Calculations on TiPbO$_3$ (space group Pnma, #62) (with the lattice vectors of CaTiO$_3$) with GGA-PBEsol yield a highest phonon frequency at q = 0 for the cell used in the calculation of 900.4 cm^-1.
With r²SCAN, we obtain for SnAu$_2$Cu$_3$ (space group C2/m, #12) (remark: doubtful: the cells may differ in a second way, such as a distortion that only some of them made, so their differences needn't come from the stated change) a highest phonon frequency at q = 0 for the cell used in the calculation of 188.7 cm^-1.
Calculations on Hf$_2$Ge$_2$SeS (space group P4mm, #99) with rev-vdW-DF2 yield a highest phonon frequency at q = 0 for the cell used in the calculation of 264.6 cm^-1.
Calculations on ordered GaSb$_{0.5}$P$_{0.5}$ (space group P-4m2, #115) with GGA-PBEsol yield a highest phonon frequency at q = 0 for the cell used in the calculation of 321.6 cm^-1 and an excess enthalpy over a mechanical mixture of F-43m GaP and F-43m GaSb of 71.13 meV/atom.
Calculations on PbSeS (space group Pmn2$_1$, #31) with r²SCAN yield a highest phonon frequency at q = 0 for the cell used in the calculation of 381.3 cm^-1.
With MACE-MPA-0 (machine-learned potential), we obtain for GdOs2Si2 (space group I4/mmm) a highest phonon frequency at q = 0 for the cell used in the calculation of 378.1 cm^-1.
With SevenNet-l3i5 (machine-learned potential), we obtain for InKP$_2$S$_6$ (space group Imm2, #44) a highest phonon frequency at q = 0 for the cell used in the calculation of 599.0 cm^-1 and an excess enthalpy over a mechanical mixture of Immm InPS$_3$ and Immm KPS$_3$ of -3.584 meV/atom.
Calculations on InSe (space group I4/mcm, #140) with PET-OMAD-S (machine-learned potential) yield a highest phonon frequency at q = 0 for the cell used in the calculation of 229.6 cm^-1.
Calculations on LiCuInAlTe4 (space group I-4) with HSE yield a highest phonon frequency at q = 0 for the cell used in the calculation of 351.3 cm^-1 and an excess enthalpy over a mechanical mixture of I-4 Cu$_2$InAlTe$_4$ and I-4 Li$_2$InAlTe$_4$ of 7.848 meV/atom.
With PET-MAD-S 1.6 (machine-learned potential), we obtain for WS$_3$ (space group P6/mmm, #191) a highest phonon frequency at q = 0 for the cell used in the calculation of 452.8 cm^-1.
Calculations on Ca3SiS (space group Imma) with GGA-PBEsol yield a highest phonon frequency at q = 0 for the cell used in the calculation of 345.6 cm^-1.
Calculations on α-ZrBaP$_2$O$_8$ with GGA-PBEsol yield a highest phonon frequency at q = 0 for the cell used in the calculation of 1168 cm^-1.
With LDA, we obtain for InSiS$_3$ (space group C2/m, #12) a highest phonon frequency at q = 0 for the cell used in the calculation of 583.2 cm^-1.
Calculations on Sn$_2$Sr$_3$Li$_4$N$_6$ (space group C2/m, #12) with GGA-PBEsol yield a highest phonon frequency at q = 0 for the cell used in the calculation of 700.2 cm^-1.
With r²SCAN, we obtain for In$_2$HgTe$_4$ (space group P-42m, #111) a highest phonon frequency at q = 0 for the cell used in the calculation of 174.6 cm^-1.
With PET-OMat-S (machine-learned potential), we obtain for Zr4CoPd (space group I422) a highest phonon frequency at q = 0 for the cell used in the calculation of 205.3 cm^-1.
Calculations on Cd$_2$SrBaF$_8$ (space group Cm, #8) with r²SCAN yield a highest phonon frequency at q = 0 for the cell used in the calculation of 455.0 cm^-1.
With MACE-MPA-0 (machine-learned potential), we obtain for Ag$_6$SbAsO$_8$ (space group P23, #195) a highest phonon frequency at q = 0 for the cell used in the calculation of 686.7 cm^-1.
With r²SCAN, we obtain for In$_4$BAsP$_2$Sb$_2$ (space group Cm, #8) a highest phonon frequency at q = 0 for the cell used in the calculation of 645.9 cm^-1 and an excess enthalpy over a mechanical mixture of Cm In$_4$BAs$_3$Sb$_2$ and Cm In$_4$BP$_3$Sb$_2$ of -2.560 meV/atom.
With MACE-MPA-0 (machine-learned potential), we obtain for CrMo$_3$Zr$_2$ (space group R-3m, #166) a highest phonon frequency at q = 0 for the cell used in the calculation of 225.8 cm^-1.
Calculations on rocksalt BaSe (space group Fm-3m, #225) with GGA-PBEsol yield a highest phonon frequency at q = 0 for the cell used in the calculation of 117.5 cm^-1.
With GGA-PBEsol, we obtain for antiperovskite Sr3SnO (space group Pm-3m) a highest phonon frequency at q = 0 for the cell used in the calculation of 326.1 cm^-1.
With SevenNet-l3i5 (machine-learned potential), we obtain for MgCu2Zn3 (space group Cmmm) a highest phonon frequency at q = 0 for the cell used in the calculation of 285.6 cm^-1.
With PET-OMat-S (machine-learned potential), we obtain for CuPt$_3$CaSr (space group R3m, #160) a highest phonon frequency at q = 0 for the cell used in the calculation of 208.7 cm^-1 and an excess enthalpy over a mechanical mixture of R-3m Ca$_2$Pt$_3$Cu and R-3m Sr$_2$Pt$_3$Cu of 8.493 meV/atom.